{"compound": "CaPdAgZn", "space_group": "R3m, #160", "method": "DFT (r2SCAN)", "unscreened plasma energy of free electrons [eV]": 6.32, "least unscreened plasma energy over polarisations [eV]": 4.86, "lowest plasmon [eV]": 7.02, "plasmonic quality −ε1/ε2 at 633 nm": 1.9, "sunlight absorbed by an opaque piece [%]": 27, "daylight through a 10 nm film [%]": 56}
{"compound": "skutterudite PrRu₄Sb₁₂", "method": "DFT (r2SCAN)", "unscreened plasma energy of free electrons [eV]": 1.76, "lowest plasmon [eV]": 16.22, "sunlight absorbed by an opaque piece [%]": 50, "daylight through a 10 nm film [%]": 19, "mean interband ε2 from 800 to 2500 nm": 12}